DFT results

We ran HSE06 hybrid DFT on HfRhPtPd [Pmmm, no. 47] (remark: doubtful: it includes the strain energy of another functional's geometry) and found that its heat of formation is -1.07 eV per atom. When Li4RaSb2 [R-3m, no. 166] is calculated with r2SCAN meta-GGA, the computed smallest valence-to-conduction band gap at the same k-point is 1.397 eV. We ran PET-OMAD-S (machine-learned potential) on BaCaCu [I4mm] and found that its elastic stiffness coefficient c44 is 9.72 GPa, its ν_VRH is 0.276, its aggregate compressional wave velocity V_P is 2.950 km s⁻¹, its polycrystalline shear wave velocity is 1.640 km s⁻¹ and its Debye temperature derived from elastic moduli is 171.5 K. When Sn2Ge4Si3C3 [Cm, no. 8] is calculated with HSE06 hybrid DFT, the mean atomic volume is 17.9 Å3/atom.